Formula	System	Functional	Remark	Result
polar Pca2₁ phase of HfO<sub>2</sub> with 6.25 cat.% Al and compensating vacancies on 1.56% of O sites	(111) film at 0% biaxial strain, one quasi-random Hf30Al2O63 cell	r2SCAN+rVV10	not checked against measurements	unit-cell parameter a 5.227 Å; lattice parameter b 4.998 Å; c-axis length 5.023 Å
perovskite-type SrTiO<sub>3</sub> in which hafnium replaces 1 of the titanium atoms in 4 formula units	(001) film clamped to the lattice of SrVO3, space group P4, pseudocubic axes a ≤ b	LDA	not checked against measurements; for one orientation of the dopants	cell parameter a 3.776 Å; b 3.776 Å; cell length c 4.039 Å; unit-cell volume per formula unit (V/Z) 57.60 Å³; average bond angle at anions shared by neighboring octahedra 165.0 °
h-BN-like GaN with 4.17% La substitution on the cation sublattice, layers constrained to be planar	stress-free, one quasi-random Ga46La2N48 cell	r2SCAN	not checked against measurements	unit-cell parameter a 3.338 Å; c-axis length 4.818 Å
perovskite-type SrTiO<sub>3</sub> in which zirconium replaces 4 of the titanium atoms in 8 formula units	one quasi-random cell, stress-free, space group Cc, pseudocubic axes a ≤ b ≤ c	r2SCAN+rVV10	not checked against measurements	cell parameter a 3.983 Å; b 4.018 Å; cell length c 4.018 Å; unit-cell volume per formula unit (V/Z) 64.32 Å³; average bond angle at anions shared by neighboring octahedra 163.0 °; largest departure of a unit-cell angle from 90° 0.1 °